{"compound": "Cu1 Lu2 O4", "space_group": "No. 139", "method": "r2SCAN+U", "enthalpy of formation [eV/atom]": -2.97}
{"compound": "Sb5 Sn3 Ti1", "space_group": "No. 12", "method": "r2SCAN+rVV10", "enthalpy of formation [eV/atom]": -0.10}
{"compound": "Ti3VMn2C", "space_group": "Fd-3m", "system": "no spin", "method": "r2SCAN", "enthalpy of formation [eV/atom]": -0.28}
{"compound": "SrSn2Se5", "space_group": "Pccn", "method": "r2SCAN+rVV10", "enthalpy of formation [eV/atom]": -0.89}
{"compound": "Cr1 F4 Na3", "space_group": "No. 221", "method": "r2SCAN+U", "enthalpy of formation [eV/atom]": -2.48}
{"compound": "Ca3Fe2C2H", "space_group": "I-4m2", "method": "r2SCAN", "enthalpy of formation [eV/atom]": -0.02}
{"compound": "Cs1 Cu1 Po1 Te3", "space_group": "No. 19", "method": "r2SCAN+rVV10", "enthalpy of formation [eV/atom]": -0.39}
{"compound": "Ga1 P4 Si2 Zn1", "space_group": "No. 1", "method": "r2SCAN+rVV10", "enthalpy of formation [eV/atom]": -0.34}
{"compound": "ZrNb2MnFe4", "space_group": "R3m", "method": "r2SCAN", "enthalpy of formation [eV/atom]": -0.04}
{"compound": "Ca1 F7 Li5", "space_group": "No. 63", "method": "r2SCAN", "enthalpy of formation [eV/atom]": -3.39}
{"compound": "Mo4C", "space_group": "Pmn21", "method": "r2SCAN", "enthalpy of formation [eV/atom]": 0.00}
{"compound": "Mo2Sb3P2", "space_group": "Pmmm", "method": "r2SCAN+rVV10", "enthalpy of formation [eV/atom]": -0.24}
{"compound": "Al1 Mn6 Sb1", "space_group": "No. 123", "method": "r2SCAN", "enthalpy of formation [eV/atom]": -0.12}
{"compound": "Nb1 O4 W1", "space_group": "No. 109", "method": "r2SCAN", "enthalpy of formation [eV/atom]": -2.41}
{"compound": "Fe9(OH)27·5H2O", "space_group": "No. 1", "method": "r2SCAN+U+rVV10", "enthalpy of formation [eV/atom]": -1.23}
{"compound": "Ca1 Mo1 O3", "space_group": "No. 62", "method": "vdW-DF3-opt2", "enthalpy of formation [eV/atom]": -2.60, "observed": "formation enthalpy -1238 kJ/mol, or -2.566 eV/atom"}
{"compound": "Cr3 Mo3 N5", "space_group": "No. 8", "method": "r2SCAN", "enthalpy of formation [eV/atom]": -0.64}
{"compound": "Ba1 Co1 N1", "space_group": "No. 131", "method": "r2SCAN", "enthalpy of formation [eV/atom]": -0.46}
{"compound": "Ni8Be3AlSi4", "space_group": "R3", "method": "r2SCAN", "enthalpy of formation [eV/atom]": -0.52}
{"compound": "Nb2 O5 Ti1", "space_group": "No. 148", "method": "r2SCAN+U", "enthalpy of formation [eV/atom]": -2.86}
{"compound": "Ge1 Se6 Si2", "space_group": "No. 14", "method": "r2SCAN+rVV10", "enthalpy of formation [eV/atom]": -0.43}
{"compound": "Ag1 Ca1 Co1 F6", "space_group": "No. 47", "method": "r2SCAN+U", "enthalpy of formation [eV/atom]": -2.56}
{"compound": "Cu5GaO4", "space_group": "R-3m", "method": "r2SCAN", "enthalpy of formation [eV/atom]": -0.83}
{"compound": "B1 In2 Ir6", "space_group": "No. 225", "method": "r2SCAN", "enthalpy of formation [eV/atom]": -0.15}